Simulation summary

* bare cubic TaN(100), distorted, surface Ta atom (bonded to 5 N, and to N of the adsorbate; 0.6 Å below the adsorbate-free surface's top heavy atom) beside reacted N2O (split into N2 (on Ta) and O (on Ta)), coverage 0.65 per nm²: PBEsol ΔSCF on r²SCAN+rVV10 geometries (remark: its lab check passed, but had no case like this; the thin slab distorts; the surface is metastable, as it has a lower form; the slab is probably too thin, so it may be 0.4 eV off; other products may be lower) core-level Ta 4f7/2 binding-energy shift (relative to the substrate's own line) -0.23 eV